CoNiGeSi in Pmm2 was studied in DFT (PBEsol), where its mean atomic volume equals 11.8 A^3/atom. Within MACE-MPA-0 (machine-learned potential), Ti<sub>4</sub>Ag<sub>3</sub>AuZn<sub>8</sub> in I4/mmm is found to have a G<sub>Hill</sub> of 42.22 GPa, a polycrystalline Young's modulus (Hill) of 111.6 GPa, a maximum zone-centre vibrational frequency of the computational cell of 209.3 1/cm, a Poisson's ratio (Voigt–Reuss–Hill average) of 0.322, a longitudinal wave velocity of the polycrystalline aggregate of 4.505 km/s and an aggregate shear-wave velocity V<sub>S</sub> of 2.309 km/s. Within HSE06 hybrid DFT, Mg<sub>3</sub>Ga<sub>2</sub>Al in Ibam (remark: doubtful: it includes the strain energy of another functional's geometry) is found to have a heat of formation of -0.10 eV per atom. Within PBEsol+DMFT, Cs<sub>2</sub>MgFeC<sub>6</sub>N<sub>6</sub> in Fm-3m is found to have a largest local d moment surviving at long times in the paramagnet of 0.000 Bohr magnetons and a max. instantaneous d moment of 1.405 Bohr magnetons. A neutral selenium-site vacancy in K<sub>2</sub>Sc<sub>2</sub>Bi<sub>2</sub>Se in I4/mmm (supercell size: 35 atoms) was studied in DFT-LDA, where its mean density of states in a window of roughly ±0.4 eV centred on E<sub>F</sub> equals 0.382 states/eV per atom. Y3Cu4Si2 in C2/m was studied in PET-OMAD-S (machine-learned potential), where its heat of formation equals -0.52 eV per atom. Sc<sub>4</sub>P<sub>3</sub>N in Pm-3m was studied in DFT (PBEsol), where its mean atomic volume equals 16.5 A^3/atom. Within HSE06 hybrid DFT, ordered Cd<sub>0.25</sub>Hg<sub>0.5</sub>Zn<sub>0.25</sub>S (11-20) in P3m1 (6.1 Å slab) is found to have a calculated smallest valence-to-conduction band gap at the same k-point of 2.441 eV. Within DFT (PBEsol), a neutral oxygen-site vacancy (4-fold site) in Sc<sub>6</sub>NbO<sub>12</sub> in R-3 (38-atom supercell, elemental reference states) is found to have a formation energy of -0.51 eV. Within PET-OMat-S (machine-learned potential), inverse Heusler Fe<sub>2</sub>CoGe is found to have a heat of formation of -0.17 eV per atom. Ca<sub>12</sub>Ag<sub>11</sub>PdAl<sub>18</sub> in Cm was studied in r2SCAN meta-GGA, where its a equals 13.30 angstrom, its unit cell dimension b equals 13.32 angstrom and its lattice constant c equals 10.62 angstrom. Within N12, a molybdenum substitutional on titanium (14-fold site) in Ti<sub>3</sub>SiC in Cmcm (substitution level 1/18) (remark: doubtful: it includes the strain energy of another functional's geometry) is found to have a substitution energy E<sub>sub</sub> of 0.36 eV.